{"compound": "diamond-cubic germanium", "space_group": "Fd-3m", "system": "tungsten at a substitutional site, at the measured lattice, charge -1, spin 1/2, about D2d symmetry, nucleus: Ge with 4 Ge at 2.45 Å, 6.18 Å from the atom with the most spin, mean of 8 alike", "method": "HSE06 hybrid DFT", "remark": "the isotropic part lacks core polarization", "⁷³Ge principal hyperfine coupling constant of smallest magnitude [MHz]": 0.54, "⁷³Ge hyperfine principal value A2 (ordered by magnitude) [MHz]": 0.55, "largest-magnitude principal value of the ⁷³Ge hyperfine tensor [MHz]": 0.73}